compound, case, functional, remark, new bromine–aluminum bond length in the product [Å]
fluorinated α-Al₂O₃(0001) with 10.2 F/nm², "ligand transfer F* + SiBr4 → Br* + SiFBr3, which hands Br to a top Al atom (originally bonded to 2 O and 2 F), 1.37 nm² cell", r2SCAN+rVV10, the starting site has a lower form, 2.21